MoPtPdNi in P4mm was studied in r2SCAN, where its DOS near EF (about ±0.2 eV) equals 0.777 states/eV per atom and its mean Fermi velocity ⟨vF⟩ equals 4.355 10⁵ m/s.

Within r2SCAN, a freestanding sheet of Ge2Te3 in R-3m (1L) is found to have a DOS near EF (about ±0.2 eV) of 0.554 states/eV per atom.

A thin film exposing the (110) face of Sc3Ru2Co (slab thickness ca. 9 Å, Miller indices {110} in the underlying cubic lattice, Ni substitution at the outermost Co positions) was studied in HSE06, where its DOS near EF (about ±0.2 eV) equals 0.648 states/eV per atom.

HfPdSi(10-10) in P-62m (18.9 Å thick film) was studied in HSE06, where its DOS near EF (about ±0.2 eV) equals 0.235 states/eV per atom.

The (10-10) surface of Hf3Pt2NiAl3 in P-62m (18.3 Å film) was studied in optPBE-vdW (remark: doubtful), where its DOS near EF (about ±0.2 eV) equals 0.482 states/eV per atom.

YNiGeSi(001) in Cmcm (6.0 Å thick film) was studied in r2SCAN, where its DOS near EF (about ±0.2 eV) equals 0.732 states/eV per atom.

Within r2SCAN, VNiGa2 in P4/mmm is found to have a DOS near EF (about ±0.2 eV) of 0.493 states/eV per atom and a mean Fermi velocity ⟨vF⟩ of 3.711 10⁵ m/s.

Within PBEsol, MgIr2O6(001) in P4_2/mnm (4.6 Å thick film) is found to have a DOS near EF (about ±0.2 eV) of 1.243 states/eV per atom.